Calculated properties

According to PET-OMat-S (machine-learned potential), NbRh2Al3 (P4/mmm) has an average volume per atom of 14.6 Å^3/atom.

At the LAK level, Hf$_2$CN (P4/nmm) shows an average volume per atom of 12.2 Å^3/atom.

At the PBEsol level, MnBeZn2O4 (I-42m) (-2.4% uniaxial strain along [110]) shows an average volume per atom of 10.4 Å^3/atom.

According to r²SCAN, VPd2Cu (P4/mmm) has an average volume per atom of 13.6 Å^3/atom.

According to PET-MAD-S 1.6 (machine-learned potential), La$_2$PdCuAl$_4$ (Amm2) has an average volume per atom of 20.9 Å^3/atom.

At the vdW-DF-cx level, Cs2LiAlCl6 (Fm-3m) (+0.75% biaxial strain in the (111) plane) shows an average volume per atom of 24.9 Å^3/atom.

At the optPBE-vdW level, LaAgN (P4/nmm) shows an average volume per atom of 19.0 Å^3/atom.

At the LDA level, CsRbGeCl$_4$ (I4mm) (ε_[110] = +2%, uniaxial) shows an average volume per atom of 30.2 Å^3/atom.